NaClO3 (#198) by HSEsol → bulk modulus 28 GPa [expt.: bulk modulus = 25.6 GPa (298 K, adiabatic)]